With r2SCAN, we obtain for the O_{i}-O_{i} associate in ferroelectric orthorhombic HfO2 (charge +2, at a 3-fold site of O, C1 symmetry, atom: the O with the 3rd shortest nearest-neighbour distance of the defect's 3, with 1 O and 3 Hf as neighbours) a largest principal self-force constant with all other atoms frozen of 28.9 eV/Å², an intermediate principal value of the onsite force-constant tensor Φ_ii (all other atoms clamped) of 19.9 eV/Å² and a smallest eigenvalue of the on-site force-constant matrix with all other atoms held fixed of 7.30 eV/Å².